Q: What does MACE-MPA-0 (machine-learned potential) give for WC-type VC (remark: without LO-TO splitting)?
A: The top optical phonon is 502 cm⁻¹.